DFT results

As measured, PbO (Pbcm) has a formation enthalpy of -218.1 kJ/mol (massicot, 298.15 K). Within optB86b-vdW, β-PbO (Pbcm) is found to have a ΔHf of -1.19 eV per atom.
zircon-type lutetium arsenate was studied in r2SCAN meta-GGA, where its volumetric mass density equals 6.86 g/cm^3, its energy above the lowest-energy combination of other phases equals -210 meV per atom and its cohesive energy per atom equals 5.63 eV per atom.
ThZrO₄ (P-4m2, No. 115) was studied in r2SCAN meta-GGA, where its volumetric mass density equals 8.35 g/cm^3, its energy above the lowest-energy combination of other phases equals 130 meV per atom and its cohesive energy per atom equals 7.67 eV per atom.
Pb₂(SeO₃)(SeO₄) (P2₁/m, No. 11) was studied in r2SCANh, where its V/N equals 15.7 Å³ per atom.
Zr5GeSb3 (P63/mcm) was studied in r2SCAN meta-GGA, where its energy release (−ΔE) on reactive uptake of F₂ equals 9.43 eV per molecule and its F₂ uptake by weight in the first reaction step equals 19.8 %.
Within r2SCAN meta-GGA, Ra5Te4Se (I4/m) is found to have a volumetric mass density of 6.16 g/cm^3, an energy above the lowest-energy combination of other phases of 11 meV per atom and a cohesive energy per atom of 3.94 eV per atom.
Co2Al2Si (P-4c2) was studied in r2SCAN meta-GGA, where its ΔHf equals -0.30 eV per atom.
Within r2SCAN meta-GGA, Rb₃NaO (Pm-3m, No. 221) is found to have a net magnetization of 0.00 μB/atom.
TlAuS₂ (P2₁/c, No. 14) was studied in r2SCAN+rVV10, where its ΔHf equals -0.22 eV per atom.
Within HSE06 hybrid DFT, RbCuO (Cmcm, No. 63) is found to have a calculated lowest direct bandgap of 2.45 eV, a volumetric mass density of 3.76 g/cm^3 and an energy above the lowest-energy combination of other phases of -52 meV per atom.
Within r2SCAN meta-GGA, Cs₂AgAlF₆ (Fm-3m, No. 225) is found to have a volumetric mass density of 5.20 g/cm^3, an energy above the lowest-energy combination of other phases of -25 meV per atom and a cohesive energy per atom of 4.37 eV per atom.
Sc₂GeF₈ (Cmm2, No. 35) was studied in r2SCAN+rVV10, where its ΔHf equals -3.68 eV per atom.
potassium hexafluororuthenate(V) (R-3m, No. 166) was studied in r2SCAN linear response, where its spin-wave bandwidth (linear response) equals 2 meV, its paramagnetic Curie temperature θp from linear-response theory equals -10 K and its magnon velocity vm calculated by the linear-response method equals 0.8 km s⁻¹.
Within r2SCAN meta-GGA, LiBeH3 (C2/c) is found to have a volumetric mass density of 0.81 g/cm^3 and an energy above the lowest-energy combination of other phases of 15 meV per atom.
Within r2SCAN meta-GGA, BeCm₂TiO₆ (R-3, No. 148) is found to have a volumetric mass density of 10.08 g/cm^3 and a cohesive energy per atom of 6.58 eV per atom.
Within r2SCAN+D4, TaIBr₄ (C2/m, No. 12) is found to have a V/N of 34.4 Å³ per atom.